DFT results

Task: estimate the r2SCAN+rVV10 result for Ga-doped tetragonal (P42/nmc) Hf₀.₇₅Zr₀.₂₅O₂ with Ga on 6.25% of cation sites and compensating vacancies on 1.56% of O sites (0 GPa, Hf₂₃Zr₇Ga₂O₆₃ quasirandom supercell, single configuration) (remark: the tetragonal cell is distorted, and is tetragonal only on average).
Answer: mean interatomic distance from O to its bonded neighbors 2.116 Å